Simulation summary

With r2SCAN+rVV10 shifted to the HSE06 gap, we obtain for triclinic Sm(NH2SO3)3·2H2O (space group P-1) (remark: 4f levels left out) an onset of direct absorption at 1 per μm of 7.71 eV, a theoretical onset above band gap of 0.18 eV, an onset of direct absorption at 10 per μm of 8.01 eV, a direct absorption at 589 nm of 0.00 per μm and an efficiency of an ideal solar cell 0.5 μm thick by direct absorption of 0.0 %.
With r2SCAN+rVV10 shifted to the HSE06 gap, we obtain for triclinic C18H26N6O10 (space group P-1) an onset of direct absorption at 1 per μm of 4.95 eV, a theoretical onset above band gap of 0.23 eV, an onset of direct absorption at 10 per μm of 5.44 eV, a direct absorption at 589 nm of 0.00 per μm and an efficiency of an ideal solar cell 0.5 μm thick by direct absorption of 0.0 %.
Calculations on rhombohedral Ca2SeAt2 (space group R-3m) with r2SCAN+rVV10 shifted to the HSE06 gap yield an onset of direct absorption at 1 per μm of 3.73 eV, a theoretical onset above band gap of 0.46 eV, an onset of direct absorption at 10 per μm of 4.00 eV, a direct absorption at 589 nm of 0.00 per μm and an efficiency of an ideal solar cell 0.5 μm thick by direct absorption of 0.4 %.
Calculations on monoclinic FeGeF4 (space group C2/c) with r2SCAN+U+rVV10 shifted to the HSE06 gap yield an onset of direct absorption at 1 per μm of 4.05 eV, a theoretical onset above band gap of 0.43 eV, an onset of direct absorption at 10 per μm of 4.49 eV, a direct absorption at 589 nm of 0.00 per μm and an efficiency of an ideal solar cell 0.5 μm thick by direct absorption of 0.1 %.
With r2SCAN shifted to the HSE06 gap, we obtain for KAsP2O8 (space group R-3) an onset of direct absorption at 1 per μm of 5.81 eV, a theoretical onset above band gap of 0.31 eV, an onset of direct absorption at 10 per μm of 5.95 eV, a direct absorption at 589 nm of 0.00 per μm and an efficiency of an ideal solar cell 0.5 μm thick by direct absorption of 0.0 %.
With r2SCAN shifted to the HSE06 gap, we obtain for triclinic SrCaAs2O7 (space group P-1) an onset of direct absorption at 1 per μm of 5.97 eV, a theoretical onset above band gap of 0.27 eV, an onset of direct absorption at 10 per μm of 6.64 eV, a direct absorption at 589 nm of 0.00 per μm and an efficiency of an ideal solar cell 0.5 μm thick by direct absorption of 0.0 %.
With r2SCAN shifted to the HSE06 gap, we obtain for Ca3V2O8 (space group C2/m) an onset of direct absorption at 1 per μm of 5.27 eV, a theoretical onset above band gap of 0.18 eV, an onset of direct absorption at 10 per μm of 5.45 eV, a direct absorption at 589 nm of 0.00 per μm and an efficiency of an ideal solar cell 0.5 μm thick by direct absorption of 0.0 %.
With r2SCAN+rVV10 shifted to the HSE06 gap, we obtain for monoclinic C9H16O5Si2 (space group C2/c) an onset of direct absorption at 1 per μm of 7.50 eV, a theoretical onset above band gap of 0.06 eV, an onset of direct absorption at 10 per μm of 7.80 eV, a direct absorption at 589 nm of 0.00 per μm and an efficiency of an ideal solar cell 0.5 μm thick by direct absorption of 0.0 %.
Calculations on TlBO2 (space group P41) with r2SCAN shifted to the HSE06 gap yield an onset of direct absorption at 1 per μm of 4.00 eV, a theoretical onset above band gap of 0.22 eV, an onset of direct absorption at 10 per μm of 4.15 eV, a direct absorption at 589 nm of 0.00 per μm and an efficiency of an ideal solar cell 0.5 μm thick by direct absorption of 0.0 %.
With r2SCAN+rVV10 shifted to the HSE06 gap, we obtain for RbGeI3 (space group P212121) an onset of direct absorption at 1 per μm of 2.96 eV, a theoretical onset above band gap of 0.16 eV, an onset of direct absorption at 10 per μm of 3.43 eV, a direct absorption at 589 nm of 0.00 per μm and an efficiency of an ideal solar cell 0.5 μm thick by direct absorption of 4.7 %.
With r2SCAN shifted to the HSE06 gap, we obtain for monoclinic tin tungstate (SnWO4) (space group P21/c) an onset of direct absorption at 1 per μm of 3.20 eV, a theoretical onset above band gap of 0.07 eV, an onset of direct absorption at 10 per μm of 3.47 eV, a direct absorption at 589 nm of 0.00 per μm and an efficiency of an ideal solar cell 0.5 μm thick by direct absorption of 2.7 %.
With r2SCAN shifted to the HSE06 gap, we obtain for monoclinic magnesium dititanate (MgTi2O5) (space group P21) an onset of direct absorption at 1 per μm of 4.71 eV, a theoretical onset above band gap of 0.09 eV, an onset of direct absorption at 10 per μm of 4.98 eV, a direct absorption at 589 nm of 0.00 per μm and an efficiency of an ideal solar cell 0.5 μm thick by direct absorption of 0.0 %.
With r2SCAN+rVV10 shifted to the HSE06 gap, we obtain for triclinic C12H18ClIrO (space group P-1) an onset of direct absorption at 1 per μm of 4.06 eV, a theoretical onset above band gap of 0.07 eV, an onset of direct absorption at 10 per μm of 4.78 eV, a direct absorption at 589 nm of 0.00 per μm and an efficiency of an ideal solar cell 0.5 μm thick by direct absorption of 0.0 %.
With r2SCAN shifted to the HSE06 gap, we obtain for orthorhombic GdLu7O12 (space group I212121) an onset of direct absorption at 1 per μm of 5.32 eV, a theoretical onset above band gap of 0.07 eV, an onset of direct absorption at 10 per μm of 6.42 eV, a direct absorption at 589 nm of 0.00 per μm and an efficiency of an ideal solar cell 0.5 μm thick by direct absorption of 0.0 %.
With r2SCAN+rVV10 shifted to the HSE06 gap, we obtain for monoclinic Rb3GaS3 (space group C2/m) an onset of direct absorption at 1 per μm of 3.98 eV, a theoretical onset above band gap of 0.28 eV, an onset of direct absorption at 10 per μm of 4.52 eV, a direct absorption at 589 nm of 0.00 per μm and an efficiency of an ideal solar cell 0.5 μm thick by direct absorption of 0.0 %.
Calculations on orthorhombic PbCrO(BO3) (space group Pnma) with r2SCAN+U shifted to the HSE06 gap yield an onset of direct absorption at 1 per μm of 3.60 eV, a theoretical onset above band gap of 0.20 eV, an onset of direct absorption at 10 per μm of 4.77 eV, a direct absorption at 589 nm of 0.00 per μm and an efficiency of an ideal solar cell 0.5 μm thick by direct absorption of 0.8 %.
With r2SCAN+rVV10 shifted to the HSE06 gap, we obtain for monoclinic C14H14CdN4S2 (space group P21/c) an onset of direct absorption at 1 per μm of 4.51 eV, a theoretical onset above band gap of 0.02 eV, an onset of direct absorption at 10 per μm of 5.31 eV, a direct absorption at 589 nm of 0.00 per μm and an efficiency of an ideal solar cell 0.5 μm thick by direct absorption of 0.0 %.
With r2SCAN+U shifted to the HSE06 gap, we obtain for monoclinic KCrV2O7 (space group P2/c) an onset of direct absorption at 1 per μm of 3.39 eV, a theoretical onset above band gap of 0.29 eV, an onset of direct absorption at 10 per μm of 3.51 eV, a direct absorption at 589 nm of 0.00 per μm and an efficiency of an ideal solar cell 0.5 μm thick by direct absorption of 1.7 %.
With r2SCAN+rVV10 shifted to the HSE06 gap, we obtain for rhombohedral Cs3La3HfS8 (space group R-3m) an onset of direct absorption at 1 per μm of 3.22 eV, a theoretical onset above band gap of 0.26 eV, an onset of direct absorption at 10 per μm of 3.65 eV, a direct absorption at 589 nm of 0.00 per μm and an efficiency of an ideal solar cell 0.5 μm thick by direct absorption of 2.8 %.
With r2SCAN shifted to the HSE06 gap, we obtain for monoclinic Na3TiF7 (space group Cm) an onset of direct absorption at 1 per μm of 6.34 eV, a theoretical onset above band gap of 0.14 eV, an onset of direct absorption at 10 per μm of 6.98 eV, a direct absorption at 589 nm of 0.00 per μm and an efficiency of an ideal solar cell 0.5 μm thick by direct absorption of 0.0 %.
With r2SCAN+rVV10 shifted to the HSE06 gap, we obtain for triclinic C7H11O15S2Sc3 (space group P-1) an onset of direct absorption at 1 per μm of 4.77 eV, a theoretical onset above band gap of 0.06 eV, an onset of direct absorption at 10 per μm of 5.14 eV, a direct absorption at 589 nm of 0.00 per μm and an efficiency of an ideal solar cell 0.5 μm thick by direct absorption of 0.0 %.
With r2SCAN shifted to the HSE06 gap, we obtain for CaAg2V4O12 (space group P4/nbm) an onset of direct absorption at 1 per μm of 3.12 eV, a theoretical onset above band gap of 0.00 eV, an onset of direct absorption at 10 per μm of 3.20 eV, a direct absorption at 589 nm of 0.00 per μm and an efficiency of an ideal solar cell 0.5 μm thick by direct absorption of 3.2 %.
Calculations on K2YbMoO4(PO4) (space group Ibca) with r2SCAN shifted to the HSE06 gap yield an onset of direct absorption at 1 per μm of 4.80 eV, a theoretical onset above band gap of 0.02 eV, an onset of direct absorption at 10 per μm of 8.63 eV, a direct absorption at 589 nm of 0.00 per μm and an efficiency of an ideal solar cell 0.5 μm thick by direct absorption of 0.0 %.
With r2SCAN+rVV10 shifted to the HSE06 gap, we obtain for triclinic C20H16MnN6O10 (space group P-1) an onset of direct absorption at 1 per μm of 4.98 eV, a theoretical onset above band gap of 1.53 eV, an onset of direct absorption at 10 per μm of 5.08 eV, a direct absorption at 589 nm of 0.00 per μm and an efficiency of an ideal solar cell 0.5 μm thick by direct absorption of 0.2 %.